{"formula": "oxygen vacancy in low-density amorphous InGaZnO4 (4.75 g/cm³)", "xc": "HSE06 (relaxed in HSE06)", "remark": "a learned potential made the glass; not checked against measurements", "σEm,LR over samples, from the deepest site, q = +2 [eV]": 0.13}